vdW-DF-cx run on Ag2 Ru1 Zr1 (P4/mmm, no. 123) finished: electronic density of states near the Fermi level (within about 0.2 eV) = 0.155 states/eV per atom